Calculated properties

Ta₄V₅Cr₃ (P6̄m2) by r2SCAN -> mean atomic volume 14 Å³/atom
AgAsP2S6 (P21) by r2SCAN -> mean atomic volume 23 Å³/atom
RhBe (Pm3̄m) by r2SCAN -> mean atomic volume 11 Å³/atom
quadruple perovskite SrCu₃Fe₄O₁₂ by r2SCAN -> mean atomic volume 10 Å³/atom